Calculated properties

LAK predicts that Al8Mn4Ca [#71] (remark: not the ground state; doubtful) has a density of electronic states g(E) within roughly 0.4 eV on either side of the Fermi level of 0.615 states/eV per atom.

r²SCAN predicts that Pt3SeTe5 [#157] has a density of electronic states g(E) within roughly 0.4 eV on either side of the Fermi level of 0.338 states/eV per atom.

r2SCAN+SOC gives A15 V3Ge a density of electronic states g(E) within roughly 0.4 eV on either side of the Fermi level of 1.196 states/eV per atom.

r2SCAN+SOC gives Lu substituting for Y (site 2 of 2) in LaY4Cu5 [P4/mmm] (1 in 16) a density of electronic states g(E) within roughly 0.4 eV on either side of the Fermi level of 0.687 states/eV per atom.

OFR2 predicts that a neutral Ir vacancy defect (VIr) in Pt7Ir [#225] (32-atom host supercell) has a density of electronic states g(E) within roughly 0.4 eV on either side of the Fermi level of 1.545 states/eV per atom.

HSE06+D3(BJ) predicts that Sb substituting for Se (SbSe) (site 4 of 8) in Mo2TiWSe8 [#8] (1 of 16 replaced) has a density of electronic states g(E) within roughly 0.4 eV on either side of the Fermi level of 0.197 states/eV per atom.

HSE12 gives Rh substituting for Ru in B2 TiRu [Pm-3m] (1 in 16) a density of electronic states g(E) within roughly 0.4 eV on either side of the Fermi level of 0.167 states/eV per atom.

MS-B86bl gives a neutral Co-on-Nb antisite in Nb3Co [Pm-3n] (32-atom cell) a density of electronic states g(E) within roughly 0.4 eV on either side of the Fermi level of 1.041 states/eV per atom.

r²SCAN gives Na substituting for Al in purple plague (AuAl2) [Fm-3m] (6.25% Na) a density of electronic states g(E) within roughly 0.4 eV on either side of the Fermi level of 0.314 states/eV per atom.

vdW-DF2 gives Bi substituting for Ti in ZrTiSe4 [P2/m] (1 in 4) a density of electronic states g(E) within roughly 0.4 eV on either side of the Fermi level of 0.282 states/eV per atom.

r²SCAN gives a neutral Fe antisite on the Zr site (FeZr) in FeZr [#221] (32-atom host supercell) a density of electronic states g(E) within roughly 0.4 eV on either side of the Fermi level of 0.951 states/eV per atom, a spin polarisation near the Fermi level of -39.56 %, a net spin magnetisation per cell of 16.75 μB and a largest atomic spin magnetic moment of 2.919 μB.

HSE06 predicts that Pd substituting for Ta (PdTa) in ditantalum silicide [#140] (1 of 16 replaced) has a density of electronic states g(E) within roughly 0.4 eV on either side of the Fermi level of 0.411 states/eV per atom.

PBEsol predicts that Y8C4Bi [#12] has a density of electronic states g(E) within roughly 0.4 eV on either side of the Fermi level of 0.732 states/eV per atom, a VRH shear modulus G of 31.28 GPa, an E_VRH of 81.92 GPa, a ν (Hill average) of 0.310, an aggregate compressional wave velocity VP of 4.426 km s⁻¹ and a shear sound speed (polycrystalline) of 2.324 km s⁻¹.

PBEsol predicts that Mn substituting for Ru (14-fold site) in CaNb2Ru3 [P4/mmm] (1 in 12) has a density of electronic states g(E) within roughly 0.4 eV on either side of the Fermi level of 0.541 states/eV per atom.

PBEsol gives a neutral Nb antisite on the Ta site (NbTa) in Nb4Ta2Si5 [#15] (44-atom host supercell) a density of electronic states g(E) within roughly 0.4 eV on either side of the Fermi level of 0.509 states/eV per atom.

r²SCAN predicts that P substituting for Bi (PBi) in Bi2Zn2Ba [#139] (doped with 25% phosphorus) (remark: doubtful) has a density of electronic states g(E) within roughly 0.4 eV on either side of the Fermi level of 0.261 states/eV per atom.